{"compound": "SrReO₄F", "space_group": "C2/m, No. 12", "method": "r²SCAN shifted to the HSE06 gap", "refractive index at 589 nm (along b)": 1.69, "refractive index at 589 nm (at 7° from a)": 1.72, "refractive index at 589 nm (nearly perpendicular to the ab plane)": 1.73}
{"compound": "Cs₂Y₂PaS₆", "space_group": "C2/m, No. 12", "method": "r²SCAN+rVV10", "magnetisation [T]": 0.034}
{"compound": "Gd(OH)S", "space_group": "P2₁/m, No. 11", "method": "DFT (r2SCAN)", "formation energy [eV/atom]": -2.23}
{"compound": "CoFeCrO4", "space_group": "P41", "method": "hybrid DFT (HSE06)", "calculated band gap [eV]": 2.95}
{"compound": "AgCu₂SiF₈", "space_group": "P1̄, No. 2", "method": "r²SCAN+U", "site moments (Cu) [μB]": 0.41}
{"compound": "Sc₂PuS₄", "space_group": "Cmcm, No. 63", "method": "DFT (r2SCAN)", "volume [Å³/atom]": 20.8}
{"compound": "Rb2WS4", "space_group": "Pnma", "method": "r²SCAN+rVV10", "gap slope with pressure [meV/GPa]": -59.5, "calculated gap slope with log volume [eV]": 1.12, "calculated least direct gap slope with log volume [eV]": 1.12, "hydrostatic bulk modulus [GPa]": 18.8}
{"compound": "CuAuGa₂O₄", "space_group": "P6̄m2, No. 187", "method": "DFT (r2SCAN)", "shear modulus [GPa]": 63.0, "Young's modulus [GPa]": 169, "Poisson ratio": 0.34, "density [g/cm³]": 8.40, "hydrostatic bulk modulus [GPa]": 171, "universal anisotropy index": 2.5}
{"compound": "Pa₇Te", "space_group": "Fm3̄m, No. 225", "method": "DFT (r2SCAN)", "states at the Fermi level [per eV per atom]": 1.48}
{"compound": "Zr₃TiIn", "space_group": "Cmcm, No. 63", "method": "DFT (r2SCAN)", "absorption of a small sphere in water (400 to 700 nm) [μm²/μm³]": 15, "absorption of a small sphere in water (700 to 1350 nm) [μm²/μm³]": 4.2}
{"compound": "CoSbAs", "space_group": "P2₁/c, No. 14", "method": "DFT (r2SCAN)", "elastic constant (C46) [GPa]": -27.2}
{"compound": "LaCo₆Si₆", "space_group": "P6/mmm, No. 191", "method": "DFT (r2SCAN)", "elastic constant (C11) [GPa]": 308, "elastic constant (C12) [GPa]": 124, "elastic constant (C13) [GPa]": 77.6, "elastic constant (C33) [GPa]": 503, "elastic constant (C44) [GPa]": 92.6}
{"compound": "CaHfPd2", "space_group": "P4/mmm", "method": "DFT (r2SCAN)", "remark": "metallic, and in good metals electrons carry most of the heat", "bulk over shear modulus": 2.45, "longitudinal sound speed [km/s]": 3.91, "transverse sound speed [km/s]": 2.01, "mean sound speed [km/s]": 2.25, "Debye temperature [K]": 246, "minimum lattice thermal conductivity [W/(m K)]": 0.59}
{"compound": "PdSnTe₃", "space_group": "C2/m, No. 12", "method": "r²SCAN+rVV10", "nearest neighbours (Pd–Te) [Å]": 2.63, "nearest neighbours (Sn–Te) [Å]": 2.75}
{"compound": "Tl₃Cu₂ZnF₉", "space_group": "P3̄m1, No. 164", "method": "hybrid DFT (HSE06)", "calculated band gap [eV]": 2.51}
{"compound": "Zr₃Co₂", "space_group": "Immm, No. 71", "method": "DFT (r2SCAN)", "mean Bader basin volume (Zr) [Å³]": 16.3, "mean Bader basin volume (Co) [Å³]": 19.3}
{"compound": "Sr₂NiAsO₆", "space_group": "Fm3̄m, No. 225", "method": "r²SCAN+U", "density [g/cm³]": 5.81}
{"compound": "SrCa₂Rh₃O₈", "space_group": "R3m, No. 160", "method": "DFT (r2SCAN)", "formation energy [eV/atom]": -1.88}
{"compound": "YPt₃As", "space_group": "I4mm, No. 107", "method": "DFT (r2SCAN)", "volume [Å³/atom]": 18.3}
{"compound": "Ba₆SbS₄", "space_group": "Cmcm, No. 63", "method": "r²SCAN+rVV10", "elastic constant (C11) [GPa]": 67.4, "elastic constant (C12) [GPa]": 26.9, "elastic constant (C13) [GPa]": 20.9, "elastic constant (C22) [GPa]": 52.0, "elastic constant (C23) [GPa]": 25.2, "elastic constant (C33) [GPa]": 59.6}
{"compound": "MoNi₉In₂", "space_group": "P4/mmm, No. 123", "method": "DFT (r2SCAN)", "interband ε2 (0.5 eV)": 65, "interband ε2 (0.75 eV)": 75, "interband ε2 (1 eV)": 87, "interband ε2 (1.25 eV)": 64, "interband ε2 (1.5 eV)": 43, "interband ε2 (2 eV)": 28}
{"compound": "NiMnP₂O₇", "space_group": "C2, No. 5", "method": "r²SCAN+U", "magnetic moment [μB/atom]": 0.00}
{"compound": "Fr₃ThF₇", "space_group": "Cm, No. 8", "method": "DFT (r2SCAN)", "volume [Å³/atom]": 26.4}
{"compound": "C₁₆H₂₂CdN₄O₈", "space_group": "P1̄, No. 2", "method": "r²SCAN with spin–orbit coupling", "valence spin splitting [meV]": 0.00, "valence spin splitting coefficient α [eV Å]": 0.00, "conduction spin splitting [meV]": 0.00, "conduction spin splitting coefficient α [eV Å]": 0.00}